Crystal	Symmetry	System	Functional	Remark	Result
Ti₂O(PO₄)₂	C2/m	300 K	r2SCAN	-	lattice thermal conductivity within one 100 nm grain (a) 3.0 W/(m K); lattice thermal conductivity within one 100 nm grain (b) 6.0 W/(m K); lattice thermal conductivity within one 100 nm grain (c) 2.4 W/(m K)
Er₂OS₂	P2₁/c	-	r2SCAN	-	rms displacement at 298 K (Er, a) 0.075 Å; rms displacement at 298 K (Er, b) 0.073 Å; rms displacement at 298 K (Er, c) 0.074 Å; rms displacement at 298 K (O, a) 0.076 Å; rms displacement at 298 K (O, b) 0.076 Å; rms displacement at 298 K (O, c) 0.077 Å
yttrium scandium aluminum oxide (Y₂ScAlO₆)	P2₁/c	600 K	r2SCAN	-	frequency below which heat is carried (50%) 73 cm-1; frequency below which heat is carried (90%) 296 cm-1
lead hydroxide iodide	Pnma	-	r2SCAN	-	computed least direct gap 3.32 eV; computed band gap with spin-orbit coupling 2.63 eV
Ba5Sb4	Cmce	-	r2SCAN+SOC	The undoped crystal's own electrons and holes change the coefficient by 10 μV/K or more up to 10¹⁹ per cm³ at 600 K and up to 10²⁰ at 900 K, and the second set's often at heavier doping and lower temperature too. Those values hang on the gap, and on giving electrons and holes the same relaxation time. r2SCAN usually makes a gap too narrow. HSE06 gives these bands a gap of 0.69 eV	undoped Seebeck coefficient (300 K) 309 μV/K; undoped Seebeck coefficient (600 K) 143 μV/K; undoped Seebeck coefficient (900 K) 63 μV/K
chromium orthoniobate	I4₁md	300 K	r2SCAN+U	-	median free path (heat carriers) 33 nm; median speed (heat carriers) 4.0 km/s; median lifetime (heat carriers) 5.5 ps
intermetallic OsAl₂	I4/mmm	-	r2SCAN	-	strongest infrared line 257 cm-1; strongest infrared line's intensity 1779 km/mol; total infrared intensity 2403 km/mol; highest polar longitudinal frequency 371 cm-1
cesium lutetium cadmium telluride (CsLuCdTe₃)	Cmcm	-	r2SCAN+SOC	-	undoped Seebeck coefficient (900 K) -89 μV/K
barium scandium sulfide (BaSc₂S₄)	Pnma	-	r2SCAN	-	isochoric specific heat at 298 K 0.450 J/(g K)
intermetallic MgTiRhAl	F-43m	-	r2SCAN	signs depend on the cell's orientation	electrons' part of the Pockels coefficient (r41) -0.47 pm/V
Ca4Pd4Si3	C2/c	-	PBEsol	-	superconducting gap 0.022 meV; London penetration depth 88 nm; coherence length 2500 nm; Sommerfeld coefficient with phonon enhancement 14 mJ/(K² mol of formula units); states of both spins at Fermi level 0.41 per eV per atom; plasma energy 2.6 eV
LaRh₂B₂C	I4/mmm	-	r2SCAN	-	electron phonon coupling lambda 0.30; three lowest branches share of lambda 37 %; superconducting temperature 0.00 K; superconducting temperature anisotropic 0.00 K; Sommerfeld coefficient with phonon enhancement 5.7 mJ/(K² mol of formula units); states of both spins at Fermi level 0.31 per eV per atom
LaCrSeO₆	P-31c	-	r2SCAN+U	-	mean on site force constant (La) 151 N/m; mean on site force constant (Cr) 409 N/m; mean on site force constant (Se) 631 N/m; mean on site force constant (O) 231 N/m
CsLi₂BS₃	Pnma	-	r2SCAN	-	computed least direct gap 3.59 eV
Ru3IrO8	Immm	-	r2SCAN	-	rms displacement along one axis at 298 K (Ru) 0.047 Å; rms displacement along one axis at 298 K (Ir) 0.044 Å; rms displacement along one axis at 298 K (O) 0.063 Å
YAlTe2	Pm	at 300 K	r2SCAN+rVV10	-	cubic forces at classical thermal displacements percent of harmonic 18; four phonon percent of heat carrying phonons scattering 8; tunnelling percent of conductivity 1